Relaxed structures from a DFT study of the reaction GeH3* → GeH2* + H* (decomposition of an adsorbed fragment; the group's H moves to a surface Si atom that is two bonds from its site, and its Ge atom bonds to a surface Si atom that is bonded to its site) at two neighbouring rebonded atoms at a step's foot (Si-GeH3 and Si-H) on otherwise clean Si(001)-2×1 with rebonded SB steps

They can include metastable forms and reference structures, such as a clean host or a free molecule. Learned potentials proposed many of the starting structures, and made any amorphous part.

A slab (GeH68Si204), relaxed in r2SCAN+rVV10 with the first 128 atoms held:
273
Lattice="15.3748 0 0 0 30.7495 0 0 0 22.5" pbc="T T F"
H 1.922 0.789 6
H 5.766 0.789 6
H 9.609 0.789 6
H 13.453 0.789 6
H 1.922 3.055 6
H 5.766 3.055 6
H 9.609 3.055 6
H 13.453 3.055 6
H 1.922 4.633 6
H 5.766 4.633 6
H 9.609 4.633 6
H 13.453 4.633 6
H 1.922 6.899 6
H 5.766 6.899 6
H 9.609 6.899 6
H 13.453 6.899 6
H 1.922 8.476 6
H 5.766 8.476 6
H 9.609 8.476 6
H 13.453 8.476 6
H 1.922 10.742 6
H 5.766 10.742 6
H 9.609 10.742 6
H 13.453 10.742 6
H 1.922 12.32 6
H 5.766 12.32 6
H 9.609 12.32 6
H 13.453 12.32 6
H 1.922 14.586 6
H 5.766 14.586 6
H 9.609 14.586 6
H 13.453 14.586 6
H 1.922 16.164 6
H 5.766 16.164 6
H 9.609 16.164 6
H 13.453 16.164 6
H 1.922 18.43 6
H 5.766 18.43 6
H 9.609 18.43 6
H 13.453 18.43 6
H 1.922 20.007 6
H 5.766 20.007 6
H 9.609 20.007 6
H 13.453 20.007 6
H 1.922 22.273 6
H 5.766 22.273 6
H 9.609 22.273 6
H 13.453 22.273 6
H 1.922 23.851 6
H 5.766 23.851 6
H 9.609 23.851 6
H 13.453 23.851 6
H 1.922 26.117 6
H 5.766 26.117 6
H 9.609 26.117 6
H 13.453 26.117 6
H 1.922 27.695 6
H 5.766 27.695 6
H 9.609 27.695 6
H 13.453 27.695 6
H 1.922 29.961 6
H 5.766 29.961 6
H 9.609 29.961 6
H 13.453 29.961 6
Si 1.922 1.922 6.968
Si 5.766 1.922 6.968
Si 9.609 1.922 6.968
Si 13.453 1.922 6.968
Si 1.922 5.766 6.968
Si 5.766 5.766 6.968
Si 9.609 5.766 6.968
Si 13.453 5.766 6.968
Si 1.922 9.609 6.968
Si 5.766 9.609 6.968
Si 9.609 9.609 6.968
Si 13.453 9.609 6.968
Si 1.922 13.453 6.968
Si 5.766 13.453 6.968
Si 9.609 13.453 6.968
Si 13.453 13.453 6.968
Si 1.922 17.297 6.968
Si 5.766 17.297 6.968
Si 9.609 17.297 6.968
Si 13.453 17.297 6.968
Si 1.922 21.14 6.968
Si 5.766 21.14 6.968
Si 9.609 21.14 6.968
Si 13.453 21.14 6.968
Si 1.922 24.984 6.968
Si 5.766 24.984 6.968
Si 9.609 24.984 6.968
Si 13.453 24.984 6.968
Si 1.922 28.828 6.968
Si 5.766 28.828 6.968
Si 9.609 28.828 6.968
Si 13.453 28.828 6.968
Si 0 1.922 8.327
Si 3.844 1.922 8.327
Si 7.687 1.922 8.327
Si 11.531 1.922 8.327
Si 0 5.766 8.327
Si 3.844 5.766 8.327
Si 7.687 5.766 8.327
Si 11.531 5.766 8.327
Si 0 9.609 8.327
Si 3.844 9.609 8.327
Si 7.687 9.609 8.327
Si 11.531 9.609 8.327
Si 0 13.453 8.327
Si 3.844 13.453 8.327
Si 7.687 13.453 8.327
Si 11.531 13.453 8.327
Si 0 17.297 8.327
Si 3.844 17.297 8.327
Si 7.687 17.297 8.327
Si 11.531 17.297 8.327
Si 0 21.14 8.327
Si 3.844 21.14 8.327
Si 7.687 21.14 8.327
Si 11.531 21.14 8.327
Si 0 24.984 8.327
Si 3.844 24.984 8.327
Si 7.687 24.984 8.327
Si 11.531 24.984 8.327
Si 0 28.828 8.327
Si 3.844 28.828 8.327
Si 7.687 28.828 8.327
Si 11.531 28.828 8.327
Si 3.844 3.834 9.616
Si 11.532 3.833 9.616
Si 0 3.854 9.615
Si 7.689 3.854 9.616
Si 3.838 11.529 9.624
Si 7.685 11.525 9.613
Si 11.563 11.523 9.604
Si 15.354 11.515 9.621
Si 3.829 26.908 9.618
Si 7.638 26.922 9.618
Si 11.516 26.906 9.619
Si 15.326 26.923 9.619
Si 3.87 15.377 9.671
Si 7.669 15.377 9.671
Si 11.553 15.372 9.677
Si 15.356 15.372 9.679
Si 3.878 19.216 9.713
Si 7.654 19.218 9.717
Si 11.557 19.219 9.711
Si 15.345 19.221 9.714
Si 3.881 23.062 9.671
Si 7.684 23.059 9.677
Si 11.573 23.064 9.668
Si 15.369 23.061 9.673
Si 3.838 7.705 9.797
Si 7.688 7.709 9.779
Si 11.531 7.704 9.798
Si 15.371 7.711 9.786
Si 0.003 30.736 9.793
Si 3.845 30.724 9.783
Si 7.69 30.736 9.792
Si 11.533 30.723 9.783
Si 1.922 3.843 10.938
Si 5.767 3.844 10.939
Si 9.61 3.839 10.94
Si 13.454 3.844 10.94
Si 1.906 11.496 10.919
Si 9.634 11.459 10.858
Si 5.76 11.581 10.938
Si 1.888 26.945 10.887
Si 9.572 26.936 10.887
Si 13.453 11.545 10.955
Si 9.606 15.347 10.969
Si 1.931 15.355 10.967
Si 1.927 19.219 11.011
Si 9.608 19.214 11.014
Si 1.94 23.08 10.964
Si 9.638 23.074 10.961
Si 5.726 26.867 10.97
Si 13.414 26.867 10.971
Si 5.771 15.424 11.078
Si 13.454 15.387 11.088
Si 5.785 23.025 11.08
Si 13.474 23.032 11.078
Si 1.914 7.736 11.237
Si 5.771 7.741 11.222
Si 9.595 7.726 11.23
Si 13.456 7.761 11.235
Si 5.763 19.215 11.195
Si 13.447 19.225 11.178
Si 1.932 30.702 11.227
Si 5.763 30.686 11.225
Si 9.618 30.698 11.227
Si 13.45 30.687 11.226
Si 1.908 13.399 12.231
Si 9.615 13.355 12.172
Si 1.914 25.05 12.204
Si 9.606 25.041 12.207
Si 5.788 13.457 12.336
Si 1.937 17.267 12.312
Si 9.599 17.259 12.321
Si 1.941 21.171 12.314
Si 9.629 21.165 12.313
Si 13.462 13.417 12.361
Si 5.792 24.984 12.356
Si 13.479 24.987 12.362
Si 2.029 2.01 12.456
Si 5.665 2.001 12.453
Si 9.719 2.005 12.458
Si 13.351 2.002 12.454
Si 1.81 5.676 12.459
Si 5.873 5.682 12.461
Si 9.499 5.671 12.46
Si 13.557 5.689 12.452
Si 5.796 9.828 12.511
Si 9.588 9.803 12.499
Si 13.511 9.834 12.537
Si 13.453 17.256 12.537
Si 1.842 28.645 12.538
Si 9.526 28.639 12.536
Si 1.81 9.781 12.581
Si 5.767 17.255 12.584
Si 5.756 21.182 12.563
Si 13.441 21.189 12.559
Si 5.868 28.626 12.553
Si 13.555 28.627 12.552
Si 0 2.901 13.192
Si 7.69 2.897 13.192
Si 3.842 4.787 13.189
Si 11.533 4.784 13.188
Si 3.848 27.733 13.347
Si 11.533 27.734 13.342
Si 3.8 10.715 13.394
Si 0.022 12.914 13.627
Si 11.494 12.969 13.582
Si 7.756 13.101 13.576
Si 3.814 13.16 13.577
Si 3.804 25.278 13.571
Si 11.489 25.29 13.577
Si 0.039 25.507 13.615
Si 7.726 25.485 13.615
Si 11.522 10.489 13.698
Si 7.702 10.612 13.734
Si 0.096 17.124 13.798
Si 3.734 17.107 13.834
Si 7.798 17.108 13.847
Si 11.438 17.163 13.804
Si 0.098 21.317 13.798
Si 3.736 21.337 13.838
Si 7.794 21.264 13.791
Si 11.43 21.422 13.841
Si 3.849 2.559 13.899
Si 11.536 2.555 13.903
Si 7.686 5.124 13.912
Si 15.368 5.13 13.906
Si 15.352 10.425 13.976
Si 0.028 27.998 13.986
Si 7.716 27.983 13.983
Si 0.944 14.932 14.401
Si 10.568 14.985 14.436
Si 0.968 23.497 14.409
Si 8.638 23.467 14.417
Si 0.926 19.221 14.544
Si 10.666 19.288 14.552
Si 3.147 19.221 14.807
Si 8.442 19.207 14.807
Si 3.176 15.025 15.003
Si 8.348 15.013 14.958
Si 3.191 23.417 15.024
H 11.497 10.028 15.117
Si 10.867 23.457 15.069
H 7.682 8.209 15.887
Ge 7.644 9.735 15.939
H 6.351 10.171 16.625
H 8.828 10.235 16.76

A slab (GeH68Si204), relaxed in r2SCAN+rVV10 with the first 128 atoms held:
273
Lattice="15.3748 0 0 0 30.7495 0 0 0 22.5" pbc="T T F"
H 1.922 0.789 6
H 5.766 0.789 6
H 9.609 0.789 6
H 13.453 0.789 6
H 1.922 3.055 6
H 5.766 3.055 6
H 9.609 3.055 6
H 13.453 3.055 6
H 1.922 4.633 6
H 5.766 4.633 6
H 9.609 4.633 6
H 13.453 4.633 6
H 1.922 6.899 6
H 5.766 6.899 6
H 9.609 6.899 6
H 13.453 6.899 6
H 1.922 8.476 6
H 5.766 8.476 6
H 9.609 8.476 6
H 13.453 8.476 6
H 1.922 10.742 6
H 5.766 10.742 6
H 9.609 10.742 6
H 13.453 10.742 6
H 1.922 12.32 6
H 5.766 12.32 6
H 9.609 12.32 6
H 13.453 12.32 6
H 1.922 14.586 6
H 5.766 14.586 6
H 9.609 14.586 6
H 13.453 14.586 6
H 1.922 16.164 6
H 5.766 16.164 6
H 9.609 16.164 6
H 13.453 16.164 6
H 1.922 18.43 6
H 5.766 18.43 6
H 9.609 18.43 6
H 13.453 18.43 6
H 1.922 20.007 6
H 5.766 20.007 6
H 9.609 20.007 6
H 13.453 20.007 6
H 1.922 22.273 6
H 5.766 22.273 6
H 9.609 22.273 6
H 13.453 22.273 6
H 1.922 23.851 6
H 5.766 23.851 6
H 9.609 23.851 6
H 13.453 23.851 6
H 1.922 26.117 6
H 5.766 26.117 6
H 9.609 26.117 6
H 13.453 26.117 6
H 1.922 27.695 6
H 5.766 27.695 6
H 9.609 27.695 6
H 13.453 27.695 6
H 1.922 29.961 6
H 5.766 29.961 6
H 9.609 29.961 6
H 13.453 29.961 6
Si 1.922 1.922 6.968
Si 5.766 1.922 6.968
Si 9.609 1.922 6.968
Si 13.453 1.922 6.968
Si 1.922 5.766 6.968
Si 5.766 5.766 6.968
Si 9.609 5.766 6.968
Si 13.453 5.766 6.968
Si 1.922 9.609 6.968
Si 5.766 9.609 6.968
Si 9.609 9.609 6.968
Si 13.453 9.609 6.968
Si 1.922 13.453 6.968
Si 5.766 13.453 6.968
Si 9.609 13.453 6.968
Si 13.453 13.453 6.968
Si 1.922 17.297 6.968
Si 5.766 17.297 6.968
Si 9.609 17.297 6.968
Si 13.453 17.297 6.968
Si 1.922 21.14 6.968
Si 5.766 21.14 6.968
Si 9.609 21.14 6.968
Si 13.453 21.14 6.968
Si 1.922 24.984 6.968
Si 5.766 24.984 6.968
Si 9.609 24.984 6.968
Si 13.453 24.984 6.968
Si 1.922 28.828 6.968
Si 5.766 28.828 6.968
Si 9.609 28.828 6.968
Si 13.453 28.828 6.968
Si 0 1.922 8.327
Si 3.844 1.922 8.327
Si 7.687 1.922 8.327
Si 11.531 1.922 8.327
Si 0 5.766 8.327
Si 3.844 5.766 8.327
Si 7.687 5.766 8.327
Si 11.531 5.766 8.327
Si 0 9.609 8.327
Si 3.844 9.609 8.327
Si 7.687 9.609 8.327
Si 11.531 9.609 8.327
Si 0 13.453 8.327
Si 3.844 13.453 8.327
Si 7.687 13.453 8.327
Si 11.531 13.453 8.327
Si 0 17.297 8.327
Si 3.844 17.297 8.327
Si 7.687 17.297 8.327
Si 11.531 17.297 8.327
Si 0 21.14 8.327
Si 3.844 21.14 8.327
Si 7.687 21.14 8.327
Si 11.531 21.14 8.327
Si 0 24.984 8.327
Si 3.844 24.984 8.327
Si 7.687 24.984 8.327
Si 11.531 24.984 8.327
Si 0 28.828 8.327
Si 3.844 28.828 8.327
Si 7.687 28.828 8.327
Si 11.531 28.828 8.327
Si 3.844 3.833 9.616
Si 11.531 3.833 9.616
Si 0.001 3.853 9.615
Si 7.688 3.854 9.616
Si 3.864 11.523 9.617
Si 7.679 11.526 9.614
Si 11.562 11.523 9.606
Si 15.366 11.522 9.619
Si 3.829 26.907 9.618
Si 7.638 26.922 9.618
Si 11.516 26.907 9.618
Si 15.326 26.922 9.619
Si 3.862 15.377 9.675
Si 7.663 15.376 9.673
Si 11.548 15.376 9.677
Si 15.353 15.375 9.677
Si 3.874 19.216 9.714
Si 7.656 19.219 9.716
Si 11.558 19.217 9.712
Si 15.344 19.219 9.715
Si 3.885 23.063 9.668
Si 7.683 23.06 9.675
Si 11.571 23.063 9.668
Si 15.369 23.06 9.674
Si 0.001 7.713 9.785
Si 3.845 7.705 9.799
Si 7.685 7.711 9.783
Si 11.528 7.704 9.797
Si 0.003 30.736 9.793
Si 3.845 30.723 9.784
Si 7.69 30.736 9.793
Si 11.533 30.723 9.784
Si 1.922 3.84 10.939
Si 5.766 3.843 10.941
Si 9.61 3.839 10.941
Si 13.454 3.841 10.939
Si 1.928 11.475 10.885
Si 9.629 11.463 10.856
Si 1.887 26.933 10.887
Si 9.573 26.936 10.886
Si 5.771 11.563 10.953
Si 13.461 11.556 10.954
Si 9.601 15.349 10.97
Si 1.921 15.353 10.972
Si 1.923 19.21 11.014
Si 9.609 19.213 11.015
Si 1.946 23.07 10.957
Si 9.634 23.073 10.96
Si 5.726 26.863 10.972
Si 13.414 26.863 10.971
Si 5.764 15.413 11.083
Si 13.449 15.407 11.086
Si 5.786 23.024 11.079
Si 13.473 23.024 11.08
Si 1.916 7.73 11.235
Si 9.597 7.728 11.232
Si 13.459 7.746 11.23
Si 5.774 7.753 11.237
Si 5.763 19.22 11.189
Si 13.447 19.223 11.182
Si 1.931 30.696 11.229
Si 5.762 30.684 11.227
Si 9.618 30.697 11.228
Si 13.45 30.685 11.227
Si 1.925 13.37 12.192
Si 9.61 13.355 12.171
Si 1.913 25.037 12.207
Si 9.603 25.041 12.205
Si 5.781 13.445 12.346
Si 1.924 17.256 12.324
Si 9.601 17.257 12.323
Si 1.94 21.167 12.304
Si 9.627 21.168 12.31
Si 13.444 13.436 12.351
Si 5.79 24.98 12.359
Si 13.476 24.981 12.358
Si 2.029 2.006 12.459
Si 5.663 1.999 12.455
Si 9.718 2.004 12.459
Si 13.351 2 12.455
Si 1.813 5.672 12.459
Si 5.873 5.684 12.46
Si 9.499 5.672 12.462
Si 13.559 5.681 12.455
Si 1.921 9.794 12.536
Si 5.78 9.839 12.533
Si 9.589 9.807 12.498
Si 13.458 9.824 12.53
Si 1.839 28.634 12.541
Si 9.527 28.637 12.537
Si 5.777 17.259 12.571
Si 13.457 17.263 12.56
Si 5.754 21.183 12.563
Si 13.442 21.181 12.564
Si 5.868 28.621 12.555
Si 13.557 28.622 12.554
Si 0.001 2.903 13.192
Si 7.689 2.896 13.193
Si 3.845 4.784 13.19
Si 11.531 4.783 13.189
Si 3.847 27.726 13.345
Si 11.535 27.731 13.344
Si 11.483 12.995 13.58
Si 0.048 13.057 13.572
Si 3.806 13.054 13.569
Si 7.754 13.08 13.577
Si 3.799 25.275 13.574
Si 11.489 25.282 13.574
Si 0.037 25.476 13.615
Si 7.727 25.48 13.614
Si 11.504 10.516 13.711
Si 0.01 10.585 13.697
Si 3.84 10.578 13.692
Si 7.704 10.59 13.739
Si 7.798 17.109 13.846
Si 0.106 17.167 13.829
Si 3.75 17.158 13.821
Si 11.434 17.182 13.814
Si 0.108 21.268 13.79
Si 7.792 21.274 13.792
Si 3.732 21.38 13.829
Si 11.423 21.392 13.835
Si 3.848 2.556 13.903
Si 11.536 2.555 13.904
Si 7.685 5.123 13.912
Si 15.371 5.13 13.911
Si 0.027 27.98 13.991
Si 7.716 27.98 13.985
Si 0.948 23.458 14.423
Si 8.645 23.464 14.419
Si 10.587 15.013 14.475
Si 0.768 15.028 14.732
Si 3.06 15.024 14.708
Si 3.042 19.262 14.698
Si 10.715 19.278 14.684
Si 0.78 19.229 14.835
Si 8.461 19.21 14.783
Si 8.359 15.009 14.927
H 11.495 10.042 15.125
Si 3.176 23.429 15.051
Si 10.873 23.439 15.053
H 7.768 8.216 15.923
Ge 7.71 9.742 15.955
H 6.436 10.171 16.679
H 8.913 10.266 16.734

A slab (GeH68Si204), relaxed in r2SCAN+rVV10 with the first 128 atoms held:
273
Lattice="15.3748 0 0 0 30.7495 0 0 0 22.5" pbc="T T F"
H 1.922 0.789 6
H 5.766 0.789 6
H 9.609 0.789 6
H 13.453 0.789 6
H 1.922 3.055 6
H 5.766 3.055 6
H 9.609 3.055 6
H 13.453 3.055 6
H 1.922 4.633 6
H 5.766 4.633 6
H 9.609 4.633 6
H 13.453 4.633 6
H 1.922 6.899 6
H 5.766 6.899 6
H 9.609 6.899 6
H 13.453 6.899 6
H 1.922 8.476 6
H 5.766 8.476 6
H 9.609 8.476 6
H 13.453 8.476 6
H 1.922 10.742 6
H 5.766 10.742 6
H 9.609 10.742 6
H 13.453 10.742 6
H 1.922 12.32 6
H 5.766 12.32 6
H 9.609 12.32 6
H 13.453 12.32 6
H 1.922 14.586 6
H 5.766 14.586 6
H 9.609 14.586 6
H 13.453 14.586 6
H 1.922 16.164 6
H 5.766 16.164 6
H 9.609 16.164 6
H 13.453 16.164 6
H 1.922 18.43 6
H 5.766 18.43 6
H 9.609 18.43 6
H 13.453 18.43 6
H 1.922 20.007 6
H 5.766 20.007 6
H 9.609 20.007 6
H 13.453 20.007 6
H 1.922 22.273 6
H 5.766 22.273 6
H 9.609 22.273 6
H 13.453 22.273 6
H 1.922 23.851 6
H 5.766 23.851 6
H 9.609 23.851 6
H 13.453 23.851 6
H 1.922 26.117 6
H 5.766 26.117 6
H 9.609 26.117 6
H 13.453 26.117 6
H 1.922 27.695 6
H 5.766 27.695 6
H 9.609 27.695 6
H 13.453 27.695 6
H 1.922 29.961 6
H 5.766 29.961 6
H 9.609 29.961 6
H 13.453 29.961 6
Si 1.922 1.922 6.968
Si 5.766 1.922 6.968
Si 9.609 1.922 6.968
Si 13.453 1.922 6.968
Si 1.922 5.766 6.968
Si 5.766 5.766 6.968
Si 9.609 5.766 6.968
Si 13.453 5.766 6.968
Si 1.922 9.609 6.968
Si 5.766 9.609 6.968
Si 9.609 9.609 6.968
Si 13.453 9.609 6.968
Si 1.922 13.453 6.968
Si 5.766 13.453 6.968
Si 9.609 13.453 6.968
Si 13.453 13.453 6.968
Si 1.922 17.297 6.968
Si 5.766 17.297 6.968
Si 9.609 17.297 6.968
Si 13.453 17.297 6.968
Si 1.922 21.14 6.968
Si 5.766 21.14 6.968
Si 9.609 21.14 6.968
Si 13.453 21.14 6.968
Si 1.922 24.984 6.968
Si 5.766 24.984 6.968
Si 9.609 24.984 6.968
Si 13.453 24.984 6.968
Si 1.922 28.828 6.968
Si 5.766 28.828 6.968
Si 9.609 28.828 6.968
Si 13.453 28.828 6.968
Si 0 1.922 8.327
Si 3.844 1.922 8.327
Si 7.687 1.922 8.327
Si 11.531 1.922 8.327
Si 0 5.766 8.327
Si 3.844 5.766 8.327
Si 7.687 5.766 8.327
Si 11.531 5.766 8.327
Si 0 9.609 8.327
Si 3.844 9.609 8.327
Si 7.687 9.609 8.327
Si 11.531 9.609 8.327
Si 0 13.453 8.327
Si 3.844 13.453 8.327
Si 7.687 13.453 8.327
Si 11.531 13.453 8.327
Si 0 17.297 8.327
Si 3.844 17.297 8.327
Si 7.687 17.297 8.327
Si 11.531 17.297 8.327
Si 0 21.14 8.327
Si 3.844 21.14 8.327
Si 7.687 21.14 8.327
Si 11.531 21.14 8.327
Si 0 24.984 8.327
Si 3.844 24.984 8.327
Si 7.687 24.984 8.327
Si 11.531 24.984 8.327
Si 0 28.828 8.327
Si 3.844 28.828 8.327
Si 7.687 28.828 8.327
Si 11.531 28.828 8.327
Si 0 3.834 9.616
Si 7.687 3.833 9.616
Si 3.844 3.854 9.615
Si 11.529 3.854 9.615
Si 0.003 11.529 9.625
Si 3.863 11.515 9.62
Si 7.657 11.523 9.605
Si 11.534 11.526 9.611
Si 0.014 26.907 9.618
Si 3.893 26.923 9.619
Si 7.703 26.907 9.619
Si 11.581 26.922 9.618
Si 3.862 15.372 9.679
Si 7.665 15.372 9.677
Si 11.549 15.377 9.672
Si 15.348 15.377 9.672
Si 3.874 19.221 9.715
Si 7.662 19.218 9.71
Si 11.565 19.218 9.717
Si 15.341 19.216 9.713
Si 3.849 23.061 9.673
Si 7.646 23.065 9.667
Si 11.535 23.06 9.676
Si 15.337 23.062 9.672
Si 0.006 7.705 9.797
Si 3.848 7.711 9.785
Si 7.688 7.704 9.797
Si 11.53 7.709 9.78
Si 3.841 30.736 9.793
Si 7.686 30.724 9.783
Si 11.529 30.736 9.792
Si 15.373 30.724 9.783
Si 1.922 3.844 10.938
Si 5.765 3.845 10.941
Si 9.608 3.84 10.94
Si 13.451 3.843 10.938
Si 1.936 11.496 10.919
Si 9.588 11.461 10.859
Si 13.456 11.579 10.94
Si 1.956 26.945 10.886
Si 9.646 26.936 10.887
Si 5.764 11.547 10.952
Si 9.612 15.347 10.97
Si 1.913 15.355 10.967
Si 1.917 19.218 11.011
Si 9.612 19.212 11.014
Si 1.903 23.08 10.963
Si 9.581 23.074 10.96
Si 5.805 26.867 10.971
Si 13.492 26.866 10.97
Si 5.763 15.387 11.088
Si 13.446 15.424 11.079
Si 5.744 23.031 11.078
Si 13.433 23.024 11.081
Si 1.93 7.735 11.236
Si 9.622 7.727 11.23
Si 13.448 7.742 11.222
Si 5.763 7.761 11.234
Si 5.772 19.225 11.178
Si 13.456 19.214 11.195
Si 1.912 30.702 11.228
Si 5.769 30.688 11.226
Si 9.6 30.699 11.227
Si 13.456 30.687 11.226
Si 1.937 13.398 12.231
Si 9.608 13.355 12.175
Si 1.929 25.049 12.204
Si 9.613 25.041 12.207
Si 13.428 13.456 12.337
Si 1.906 17.266 12.314
Si 9.616 17.258 12.324
Si 1.903 21.171 12.313
Si 9.59 21.166 12.309
Si 5.754 13.416 12.36
Si 5.739 24.987 12.361
Si 13.425 24.983 12.356
Si 1.816 2.01 12.456
Si 5.869 2.002 12.455
Si 9.5 2.006 12.459
Si 13.554 2.002 12.453
Si 2.034 5.676 12.46
Si 5.662 5.69 12.454
Si 9.718 5.672 12.459
Si 13.346 5.682 12.458
Si 5.71 9.836 12.53
Si 9.627 9.803 12.499
Si 13.427 9.827 12.514
Si 5.765 17.256 12.537
Si 2 28.645 12.538
Si 9.692 28.64 12.536
Si 2.037 9.78 12.581
Si 13.45 17.255 12.584
Si 5.778 21.188 12.559
Si 13.461 21.181 12.563
Si 5.662 28.628 12.552
Si 13.349 28.625 12.553
Si 3.845 2.902 13.193
Si 11.529 2.899 13.193
Si 0.002 4.788 13.188
Si 7.685 4.786 13.19
Si 7.684 27.733 13.34
Si 15.37 27.732 13.346
Si 0.049 10.717 13.393
Si 3.821 12.913 13.629
Si 7.724 12.966 13.578
Si 11.464 13.098 13.583
Si 0.03 13.161 13.575
Si 0.039 25.277 13.571
Si 7.728 25.288 13.576
Si 3.804 25.507 13.614
Si 11.492 25.482 13.616
Si 7.695 10.484 13.708
Si 11.517 10.612 13.727
Si 0.108 17.105 13.835
Si 3.749 17.123 13.799
Si 11.419 17.115 13.849
Si 7.777 17.159 13.808
Si 0.108 21.337 13.837
Si 3.746 21.318 13.798
Si 11.422 21.258 13.791
Si 7.792 21.417 13.838
Si 7.683 2.556 13.904
Si 15.371 2.56 13.899
Si 3.851 5.131 13.907
Si 11.533 5.127 13.91
Si 3.87 10.422 13.972
Si 3.815 27.997 13.985
Si 11.502 27.982 13.983
Si 2.902 14.932 14.404
Si 8.648 14.982 14.435
Si 2.876 23.497 14.409
Si 10.582 23.463 14.417
Si 2.918 19.221 14.542
Si 8.557 19.283 14.553
Si 0.697 19.22 14.805
Si 10.78 19.209 14.826
Si 0.669 15.024 15.001
Si 10.869 15.017 14.956
Si 0.652 23.416 15.024
H 11.528 10.086 15.122
Si 8.353 23.454 15.065
H 7.696 8.157 15.926
Ge 7.726 9.685 15.944
H 8.997 10.138 16.657
H 6.517 10.191 16.72
